Simulation summary

alpha-PbO2-type GeO2 [Pbcn] by HSEsol -> theoretical band gap E_g 3.75 eV [lab value: GeO2 (rutile, P42/mnm): band gap 4.68 eV]
face-centered cubic Pt by AM05 -> average DOS within approximately ±0.2 eV of the Fermi level 1.750 states/eV per atom, average v_F 4.404 10⁵ m/s, elastic modulus C11 367.8 GPa, elastic modulus C12 258.9 GPa [lab value: C11 346.7 GPa (single crystal, 300 K), C12 250.7 GPa (fcc, 298 K)]
Lu2Fe4SnSi3 [Pma2] by PBE -> a-axis length 5.192 angstrom, lattice parameter b 7.276 angstrom, lattice parameter c 7.906 angstrom
VNbS4, nanosheet by LDA -> average DOS within approximately ±0.2 eV of the Fermi level 0.882 states/eV per atom